Simulation summary

bilayer with LaOCl on top of ZrNBr by r²SCAN+rVV10 with HSE06 band edges (remark: this method failed a lab check: barrier for holes) → hole barrier from the lower sheet into the upper 1.05 eV
interface of GaAs with Ga0.375Al0.625As (substrate: GaAs(001)) by HSE06 + SOC → electron barrier from the first layer into the second 0.290 eV, hole barrier from the first layer into the second 0.361 eV, computed first layer's gap 1.30 eV, computed second layer's gap 1.95 eV
cubic BaZrO3(100) with a hexagonal YCuO2(11-22) overlayer by r²SCAN+rVV10 → work of separation 1.94 J/m², shortest distance across 2.05 Å, interface dipole 0.0277 eV
hexagonal Zr(10-10) contact to InSe(0001) (P6_3/mmc) by r²SCAN+rVV10 with HSE06 band edges (remark: this method failed a lab check: a barrier's change between two metals on one substrate) → electron barrier 0.756 eV, hole barrier 0.366 eV
interface of Pb0.5Ba0.5ZrO3 with Pb0.5Sr0.5HfO3 (substrate: Pb0.5Sr0.5HfO3(001)) by a dielectric-dependent hybrid + SOC (remark: this method failed a lab check: barrier for electrons) → electron barrier from the first layer into the second 0.250 eV
tetragonal BaMoO4(001) with a cubic SrTiO3(100) overlayer by r²SCAN+rVV10 → work of separation 1.19 J/m², shortest distance across 2.18 Å, interface dipole 0.731 eV
La2ZnO4 (Cmce), (001) surface by r²SCAN → surface energy 0.99 J/m2
cubic ZnSe(110) with a tetragonal Nb4O5(100) overlayer by r²SCAN+rVV10 → shortest distance across 1.94 Å, interface dipole -0.808 eV
orthorhombic BaSiO3(001) with a WC-type MoP(10-10) overlayer by r²SCAN+rVV10 → shortest distance across 1.64 Å, interface dipole 1.82 eV
BiOCl on MoSe2 by r²SCAN+rVV10 with HSE06 band edges (remark: this method failed a lab check: barrier for holes) → hole barrier from the lower sheet into the upper 2.55 eV
cubic MgAl2O4(111) with a tetragonal TaO2(101) overlayer, fit 2 by r²SCAN+rVV10 → shortest distance across 1.88 Å
CaSi on InAlP2(001) by r²SCAN with HSE06 band edges (remark: this method failed a lab check: a barrier's change between two contacts on one III–V crystal; this method failed a lab check: a barrier's change between two nitrides or other such compounds on Si or Ge) → electron barrier 0.798 eV, hole barrier 1.43 eV
ordered Ba3Sb0.5P1.5 (I-42d) by r²SCAN → volume 37.9 Å³/atom
cubic LuMg(110) with a tetragonal Ni3P(110) overlayer by r²SCAN+rVV10 → work of separation 3.27 J/m², shortest distance across 2.55 Å, contact potential 0.979 eV
orthorhombic TlF(100) with a rock-salt LaBi(100) overlayer by r²SCAN+rVV10 (remark: this method failed a lab check: work of separation) → work of separation 0.475 J/m²
orthorhombic Si2N2O(100) with a tetragonal TiAl(101) overlayer by r²SCAN+rVV10 → shortest distance across 1.87 Å
rocksaline MgMoN2(10-10)/tetragonal ZnSiAs2(100) heterojunction by r²SCAN+rVV10 with HSE06 band edges → valence offset (film less substrate) 1.23 eV, conduction offset (film less substrate) 0.814 eV
orthorhombic W2C(101) contact to InSe(0001) (P6_3/mmc) by r²SCAN+rVV10 with HSE06 band edges (remark: this method failed a lab check: a barrier's change between two metals on one substrate) → electron barrier 0.354 eV, hole barrier 0.768 eV
cubic BAs(110) with a cubic Ir(110) overlayer by r²SCAN+rVV10 → shortest distance across 2.03 Å, interface dipole 0.00484 eV
interface of K0.5Na0.5Nb0.5Sb0.5O3 with CaSnO3 (substrate: BiAl0.25Sc0.75O3(001)) by a dielectric-dependent hybrid + SOC (remark: this method failed a lab check: barrier for electrons) → electron barrier from the first layer into the second -0.156 eV
CsCl-type ThTe(110) contact to orthorhombic Ag2SiO3(001) by r²SCAN+rVV10 with HSE06 band edges (remark: this method failed a lab check: a barrier's change between two metals on one substrate) → electron barrier 0.166 eV, hole barrier 1.85 eV
F-43m GaP(110) on I-42d CuGaS2(110) by r²SCAN+rVV10 → work of separation 1.69 J/m², shortest distance across 2.22 Å, interface dipole -0.108 eV
ZrSi2-type HfGe2(010) with a fcc Cu(100) overlayer by r²SCAN+rVV10 → work of separation 2.94 J/m², shortest distance across 2.47 Å, contact potential 0.692 eV
ε-GaSe(0001)/tetragonal SnO2(100) heterojunction by r²SCAN+rVV10 with HSE06 band edges → valence offset (film less substrate) 3.04 eV, conduction offset (film less substrate) 1.96 eV
interface of SrTiO3 with SrGeO3 (substrate: SrTiO3(001)) by a dielectric-dependent hybrid + SOC → hole barrier from the first layer into the second 0.143 eV, computed first layer's gap 3.45 eV, computed second layer's gap 2.21 eV
Im-3m Ta(110) on P-3m1 SnS2(0001) by r²SCAN+rVV10 → shortest distance across 2.39 Å, interface dipole -0.807 eV
Au3Nb/a-HfO2 interface by r²SCAN (remark: a learned potential made the glass; this method failed a lab check: effective work function on HfO₂) → effective work function 4.60 eV
Fm-3m Al(110) on P4/mmm NbIr(100), fit 4 by r²SCAN+rVV10 → work of separation 5.66 J/m², shortest distance across 2.55 Å, contact potential -0.319 eV
rhombohedral CsICl2(01-12)/tetragonal ZnSnP2(101) heterojunction by r²SCAN+rVV10 with HSE06 band edges → valence offset (film less substrate) -1.69 eV, conduction offset (film less substrate) -0.200 eV
α-CdP2(100) with an orthorhombic Gd3NbO7(010) overlayer by r²SCAN+rVV10 → work of separation 0.683 J/m², shortest distance across 2.15 Å, interface dipole 0.0227 eV
amorphous Nb0.9Zr0.1O2.45 on 4H-SiC by r²SCAN with hybrid band edges (remark: a learned potential made the glass) → hole barrier 2.40 eV
orthorhombic SrSnO3(010) with an orthorhombic InGaN2(100) [wurtzite (11-20)] overlayer by r²SCAN+rVV10 → work of separation 3.29 J/m², shortest distance across 2.09 Å, interface dipole 0.508 eV